| crystal | method | energy barrier for the surface reaction from the adsorbed initial state [eV] |
|---|---|---|
| bond scission of adsorbed SiH2F that gives SiH2* and F* on ruthenium (0001) | RPBE//rev-vdW-DF2 | 1.51 |